First-principles data

Task: estimate the LAK result for Cd5ZnS5Se in P3m1.
Answer: effective mass of electrons 0.18 m_0

Task: estimate the PBE+D3(BJ) result for trigonal ordered SnPtS₃.₅Se₀.₅ in P3m1, No. 156 (-0.75% isotropic strain within the (0001) plane).
Answer: effective mass of electrons 0.40 m_0

Task: estimate the GLLB-SC result for trigonal TiSn₂S₅Se in P3m1, No. 156.
Answer: effective mass of electrons 1.01 m_0

Q: What does GGA-PBEsol give for trigonal HgCd₂F₆ in P-3m1, No. 164 (+1.5% isotropic strain within the (0001) plane)?
A: The effective mass of electrons is 0.37 m_0.

Q: What does r2SCAN+rVV10 give for tetragonal La₂MgO₄ in I4/mmm, No. 139?
A: The effective mass of electrons is 0.55 m_0.

Q: What does GGA-PBEsol give for rhombohedral Mn₃ZnO₇ in R-3, No. 148 (-2% isotropic strain within the (0001) plane) (remark: doubtful)?
A: The effective mass of electrons is 3.18 m_0.

Q: What does DFT-LDA give for monoclinic NbYO₄ in P2₁/c, No. 14 (-0.5% isotropic strain within the (100) plane) (remark: doubtful)?
A: The effective mass of electrons is 0.62 m_0.

Task: estimate the r2SCAN+rVV10 result for orthorhombic ordered CuCl₀.₅I₀.₅ in Amm2, No. 38.
Answer: effective mass of electrons 0.25 m_0